DFT results

HfSiO4 (I41/amd) | DFT (r2SCAN) | ab-plane hole mass: 1.9 mₑ | c-axis hole mass m_h,c: 6.1 mₑ